DFT results

crystal & space group & case & theory & remark & result \\
\hline
m-Hf$_{0.5}$Zr$_{0.5}$O$_{2}$ (001) slab in vacuum (P21/c, 6 cation layers) & - & Hf and Zr in alternate planes, 2×1 cell, bare, doped with 1 Ti for Hf per 53 Å² cell, dopants in the second cation layer at the face with the lower vacuum level before doping & PBEsol on r2SCAN+rVV10 geometries & the same calculation in r2SCAN+rVV10 missed its lab check & segregation energy, E(Ti at this site) − E(Ti at film center) -0.089 eV per Ti \\
an extra S atom in amorphous Ti37Al27C36 & - & mean over cells, most stable site half filled in equilibrium with ideal triplet S2 gas & PBEsol on rescaled r2SCAN geometries & not checked against measurements; a site's energy may be too low, if the glass itself settled; a cell of the glass isn't fully settled; a most stable site has a host atom moved to another place, and a lower one may have been missed; the glass itself settled at a site, which makes this unsure; a learned potential made the glass & log10 of the gas pressure in bar at 25 °C -72.6; log10 of the gas pressure in bar at 100 °C -56.0; log10 of the gas pressure in bar at 400 °C -26.7 \\
one Al atom on free-standing monolayer 1T-SnS2 with two S vacancies, one in each face and as close as they can be & - & - & HSE06+rVV10 on r2SCAN+rVV10 geometries & the same calculation in r2SCAN+rVV10 missed its lab check; a lower state that displaces an atom of the sheet isn't counted & adsorption energy at the most stable site, relative to the isolated atom (positive = bound) 3.57 eV \\
the reaction CH2CHCH* → CH2CH* + CH* on N/Ti-terminated TiN(100) & - & - & rev-vdW-DF2 & this method missed its lab check & intrinsic activation energy of the surface step, from the adsorbed reactant 1.62 eV \\
amorphous indium gallium zinc oxide with an atomic ratio of In:Ga:Zn = 1:3:2 & - & O atom (bonded to 2 Ga and 1 Zn; 3.48 Å from the defect) at an O vacancy holding one H (charge +1; as H on metal; the missing O was bonded to 2 Ga and 2 Zn; nearest metals Zn at 1.7 Å, Ga at 1.9 Å, Ga at 2.3 Å, Zn at 2.4 Å and Ga at 3.4 Å) & HSE06 on r2SCAN geometries & such values missed their lab check; a learned potential made the glass & nuclear quadrupole coupling constant C_Q of ¹⁷O 3.41 MHz \\
Rh(Me-amd)(CO)2 adsorbed on Rh(111) precovered with 5.7 NH per nm² & - & 1.57 nm² cell, Me-amd: N,N'-dimethylacetamidinate & RPBE//rev-vdW-DF2 & the same calculation in rev-vdW-DF2 missed its lab check on clean surfaces & E$_{ad}$ (negative = bound) -0.26 eV \\
P in place of N at the 180° domain wall on (10-10) in wurtzite AlN & - & the zigzag inversion boundary IDB*, charge 0, one defect per 185 Å² of wall & PBEsol on r2SCAN+rVV10 geometries & not checked against measurements & defect–domain-wall binding energy (positive = attractive) 0.036 eV; absolute value of the defect energy difference between the two domains 0.000 eV \\
homogeneous gas reaction in which RuCl4 oxidatively adds H2O to afford RuH(OH)Cl4 & - & - & r2SCAN-D4//ωB97X-D3(BJ) & the same calculation in ωB97M-V missed its lab check on activation energies; the saddle lies below the product; a ground state's spin is unsure; spin-contaminated & Δ‡H at 298 K (triplet PES, referenced to separated reactants) 170.5 kJ/mol \\
singly H-occupied O vacancy in amorphous In$_{2}$O$_{3}$ (150-atom supercells) & - & E$_{F}$ at the CBM, chemical potentials referenced to ½O$_{2}$ and ½H$_{2}$ & HISS & a learned potential made the glass; not checked against measurements & standard deviation of the formation energy over sites, charge state +1 0.28 eV \\
Si$_{0.5}$Ge$_{0.5}$(100)-2×1 with one H saturating the dangling bond of each dimer atom & - & etch step (*Si)2Si(OH)2 + H2O(g) + H2O(g) → (*Si)Si(OH)3 + *SiH + H2O(g) (H2O breaking the Si-Si back bond, with a second H2O as the proton's relay; once the site has reacted with 1 H2O), central Si, starting bonds to O/O/Si/Si = 1.64/1.65/2.36/2.36 Å, dissociation of the 2.36 Å bond, 1.22 nm² per cell & r2SCAN+rVV10 & one random arrangement of the alloy & length of the new silicon–oxygen bond in the reaction product 1.64 Å; length of the new silicon–hydrogen bond in the reaction product 1.49 Å \\
TiTaN$_{2}$ & I4$_{1}$/amd & point defect $\mathrm{In_{Ti}}$, ordered alloy & RPBE on r2SCAN geometries & not checked against measurements & solution energy of In relative to bulk In and bulk Ti 5.60 eV \\
amorphous InGaZnO$_{4}$ with a surface OH density of 6.9 nm⁻² & - & band of the Ga-O stretch of O bonded to Ga and Si (mixed with the Si-O stretch of O bonded to Ga and Si; 2 modes per cell) at the reacting site after the step O-H* + O-SiH2(NHtBu)* → (O)2SiH2* + tBuNH2 (earlier: SiH2(NHtBu)2 binds at O-H and loses NHtBu as tBuNH2), 1.2 nm² surface cell & rev-vdW-DF2 & such values missed their lab check in r2SCAN+rVV10; one small patch, and a learned potential made the glass; the product may have lower forms & intensity-weighted mean harmonic frequency 520 1/cm \\
PH$_{2}$* on Al/Cu-terminated θ-CuAl$_{2}$(101) & - & - & r2SCAN+rVV10//rev-vdW-DF2 & the same calculation in rev-vdW-DF2 missed its lab check & reaction energy of formation from gaseous PH$_{3}$ and gaseous H$_{2}$ -0.99 eV \\
bare wurtzite ZnO(10-10) & - & ordered monolayer of the phosphonic acid C12H11O3P (R-PO(OH)2 → RPO3H* + H*, R = biphenyl-4-yl, H* on a surface anion), 2.98 molecules per nm², 1 per cell & rev-vdW-DF2 & this kind of calculation missed its lab check & film thickness from the topmost atom of the uncoated substrate to the topmost atom of the monolayer, ignoring hydrogen 9.2 Å \\
bare alpha-Al$_{2}$O$_{3}$ (0001) & - & surface Al atom (bonded to 4 O, and to Cl of the adsorbate; 0.8 Å above the adsorbate-free surface's top heavy atom) beside reacted WOCl4 (split into Cl2OW (on Al and O) and 2 × Cl (on Al)), surface coverage 0.73 nm⁻² & r2SCAN+rVV10 & other products may be lower & min. Al-O bond distance 1.72 Å; maximum Al–O bond length 2.20 Å; interatomic distance of the Al-Cl bond (substrate to adsorbate) 2.14 Å \\
Ge(100)-(2×1), with one H on each dimer atom & - & etch step (*Ge)2(*GeH)GeF + F(g) → (*Ge)(*GeH)GeF2 + *Ge• (F• breaking the Ge-Ge back bond), 1.28 nm² cell & rev-vdW-DF2//r2SCAN+rVV10 & r2SCAN+rVV10 missed its lab check on barriers; a barrierless path may exist; a lower path may exist; its electronic state is in doubt; semilocal DFT tends to lower or remove radicals' barriers; the etchant has already bound at the start; the saddle may be that of another motion & energy barrier from the start of the reaction path 0.03 eV; transition state energy with respect to the separated reactants -3.35 eV \\
α-cristobalite SiO2(101) with 4.9 single silanols per nm² & - & band of the antisymmetric Mo-Cl stretch of Cl bonded to Mo (one mode per cell) at the reacting site before the step O-MoCl4* + N2H4 → O-MoCl3(NHNH2)* + HCl (earlier: MoCl5 binds at O-H and loses Cl as HCl), 1.6 nm² cell & rev-vdW-DF2 & such values missed their lab check in r2SCAN+rVV10 & vibrational frequency in the harmonic approximation 421 1/cm \\
formation of Ga(OH)$_{2}$(NH$_{2}$)(H$_{2}$O) and GaCl$_{3}$(H$_{2}$O) from HCl and Ga(OH)$_{2}$(NHGaCl$_{2}$(H$_{2}$O))(H$_{2}$O) in aqueous solution & - & purely implicit solvation in pure water, undissociated molecules at 1 M & ωB97M-V/SMD//B3LYP-D4 & checked against only a few measurements & change in Gibbs energy on reaction at 25 °C -59.8 kJ/mol; electronic energy difference ΔE$_{el}$ (products minus reactants) -47.8 kJ/mol \\
MgZnO2 (Pmc21) with Ge on 12.5% of the Zn sites (2.6×10²¹ cm⁻³) & - & ordered alloy, periodic array of neutral dopants, at the undoped r2SCAN lattice, site symmetry m, no spin-orbit coupling & r2SCAN meta-GGA & not checked against measurements; the host is distorted throughout the cell; another form is close in energy, and other methods may prefer it; the conduction band edge is ill-defined & energy shift on doping of the lowest component of the split conduction band minimum -1.641 eV; spectral weight of the lowest level of the split conduction band edge 39 %; ΔE$_{C}$ on doping, 2nd-lowest sublevel of the split edge 0.912 eV; spectral weight (split conduction band edge, 2nd-lowest level) 53 % \\
Br-substituted β-Si$_{3}$N$_{4}$(0001) (rearranged, initially clean, 0.7 N replaced per nm², 3 Br per replaced N) & - & reaction N(surface) + 3/2 Br2(g) → 3 Br(surface) + 1/2 N2(g), 1.50 nm² supercell & r2SCAN+rVV10 & not checked against measurements; a rebuilt layer, which a real surface needn't reach; its edge-sharing tetrahedra may be unusually reactive & mean differential reaction energy over the range from zero to this coverage -7.03 eV \\
non-polar orthorhombic (Pbcn) HfO2 with C on 3.12% of the anion sites and compensating vacancies on 3.12% of the O sites & - & Hf$_{32}$C$_{2}$O$_{60}$ periodic cell, no epitaxial constraint, relaxed lattice & DFT (PBEsol) & not checked against measurements & total energy difference with respect to the polar Pca2_1 polymorph 99.0 meV per formula unit \\
GaN(10-10), with one F on each top Ga and one H on each top N & - & reacted Hf(NMe2)4 (turned into C8H25HfN4 (with H from the slab, on F)), surface coverage 1.01 nm⁻² & r2SCAN on r2SCAN+rVV10 geometries & other products may be lower & ΔVL on adsorption with respect to the adsorbate-free substrate -1.46 eV \\
Si(110):H (1 H per top Si) + 3.2 HCl/nm² & - & recoil ejection of Cl from the surface, kick along the outward normal to the Cl atom, which has 1 Cl-Si bond to the surface and is outermost, 1.25 nm² cell at 0 K, one trajectory after a recoil of 5.304 eV, the departing fragment being the kicked atoms with any ligands that hung on them, less any that have broken away & r2SCAN molecular dynamics & - & local magnetic moment of the ejected fragment (atomic spheres) at 9.88 fs 0.00 μB; local magnetic moment of the ejected fragment (atomic spheres) at 21.43 fs 0.00 μB; local magnetic moment of the ejected fragment (atomic spheres) at 34.54 fs 0.00 μB; local magnetic moment of the ejected fragment (atomic spheres) at 52.14 fs 0.00 μB; local magnetic moment of the ejected fragment (atomic spheres) at 159.94 fs 0.07 μB; local magnetic moment of the ejected fragment (atomic spheres) at 222.37 fs 0.09 μB \\
hydroxylated m-HfO$_{2}$($\bar{1}$11) slab with 2.3 singly coordinated and 2.3 bridge-bonded OH groups per nm² of surface & - & C atom (bonded to 2 H and O, and to O of the surface) of intact adsorbed HCHO, surface coverage 0.76 nm⁻² & HSE06 ΔSCF on r2SCAN+rVV10 geometries & not checked against measurements; a bond of the surface opens & ΔE$_{B}$(C 1s) relative to gaseous HCHO (reference C bound to 2 H and O) -2.17 eV \\
glassy AlOF & - & ligand transfer F* + AlH(CH3)2 → H* + AlF(CH3)2, which hands H to a top Al atom (originally bonded to 4 F and 2 O), 1.39 nm² supercell & ωB97M-V//r2SCAN+rVV10 & not checked against measurements; one site of one small amorphous model; the starting site has a lower form & E$_{ads}$ before reaction (negative = bound) -1.92 eV; reaction energy from the separated reactants to the adsorbed products, before desorption -1.62 eV; net reaction energy including product desorption, relative to the separated reactants, for the lowest-energy surface form found 0.02 eV \\
tetragonal GeO$_{2}$ & - & nearest-neighbor $\mathrm{As_{Ge}}$–$\mathrm{N_{O}}$ pair, charge state +1, total spin 1/2, point group approx. Cs & HSE06 hybrid DFT & - & combined contribution of all arsenic atoms to the net spin magnetisation -0.01 electrons; combined contribution of all germanium atoms to the net spin magnetisation -0.01 electrons; combined contribution of all nitrogen atoms to the net spin magnetisation 0.89 electrons; combined contribution of all oxygen atoms to the net spin magnetisation 0.13 electrons \\
gas-phase dissociative ionization e⁻ + Zn(SMe) → Zn + SMe⁺ (rearranged) + 2 e⁻ & - & - & B2GP-PLYP-D3(BJ)//ωB97X-D3(BJ) & not checked against measurements & thermodynamic threshold (T = 0 K) 8.84 eV \\
MoP & P$\bar{6}$m2 & vacancy-mediated niobium diffusion, occupying the Mo lattice site, associated with a missing Mo atom & r2SCAN meta-GGA & a structure wasn't relaxed in its final electronic state & Bader charge on Nb at the saddle point 1.27 e; local magnetic moment on Nb in the transition state 0.01 μB; saddle-point relaxation volume 7.1 Å^3; d$_{min}$(Nb-P) at the TS 2.46 Å; d$_{min}$(Nb-Mo) at the TS 3.18 Å \\
Ti & P6$_{3}$/mmc & Cd impurity & RPBE on r2SCAN geometries & the same calculation in r2SCAN missed its lab check on differences between solutes; this route is in doubt & activation energy for vacancy-mediated diffusion at equilibrium, referenced to the most stable site 2.60 eV \\
HfO$_{2}$ (polar orthorhombic, No. 29) doped with Ba and Nb on 6.25% and 12.5% of the cation sites respectively & - & unstressed, one Hf$_{26}$Nb$_{4}$Ba$_{2}$O$_{64}$ special quasi-random structure, single-domain, long axis labelled 1, positive 3 along the polarization relative to the fluorite parent phase & DFT-LDA & not checked against measurements & stiffness tensor element c$_{44}$ 88 GPa; stiffness tensor element c$_{55}$ 87 GPa; stiffness tensor element c$_{66}$ 117 GPa \\
the gas-phase insertion GeCl4 + GeH2 → GeH2ClGeCl3 & - & - & PBE0-D3(BJ)//ωB97X-D3(BJ) & the same calculation in ωB97M-V missed its lab check on activation energies & activation enthalpy ΔH‡ at 298 K for the singlet pathway from isolated reactants -21.0 kJ/mol \\
aqueous conversion of [Zr(H3SiO4)2(OH)3(H2O)]⁻ (distorted octahedral, singlet, ligand bound by 2 O, protonated at O ×6) to [Zr(H3SiO4)2(OH)3(H2O)]⁻ (octahedral, singlet, ligand bound by 2 O, protonated at O ×6) & - & ligand, in any protonation state: silicate & r2SCAN-D4/SMD//B3LYP-D4 with no outer waters & not checked against measurements & standard Gibbs free energy change at 25 °C -7.5 kJ/mol \\